DFT results

At the ωB97M-V//ωB97X-D3(BJ) level, BI⁻ formation by electron attachment to gas-phase BI2 with loss of a neutral iodine atom (remark: not checked against measurements) shows a thermochemical threshold at 0 K of 1.44 eV.